Calculated properties

r2SCAN predicts that Li7Sb3S11 in P1, triclinic has a volumetric mass density of 2.62 g/cm³, an energy above the convex hull of competing phases of 58 meV per atom and a cohesive energy of the solid of 3.29 eV/atom.

r2SCAN gives Tl2IrS2Cl in P21/m, monoclinic a compression modulus of 28 GPa.

r2SCAN predicts that Nb2PdB6 in P6/mmm, hexagonal has a volumetric mass density of 7.07 g/cm³, a cohesive energy of the solid of 6.38 eV/atom and a DOS(EF) of 0.30 per eV per atom.

r2SCAN predicts that FeVO3 in R3c, rhombohedral has a volumetric mass density of 5.17 g/cm³, an energy above the convex hull of competing phases of 21 meV per atom, a cohesive energy of the solid of 5.74 eV/atom and a DOS(EF) of 0.25 per eV per atom.

r2SCAN gives K2Ga2GeAs4 in Ibam a formation energy from the elements of -0.47 eV/atom.

HSE06 predicts that K4Na2Al2H11 in P4mm, tetragonal has a theoretical minimum vertical gap between the valence and conduction bands of 2.12 eV.

r2SCAN gives Mg3Pd4Pt2Cu3 in Pmmm (no spin) a mean atomic volume of 14.2 Å^3/atom.

HSE06 predicts that BaSr2Ag3P3 in P63/mcm, hexagonal has a theoretical Eg of 0.96 eV.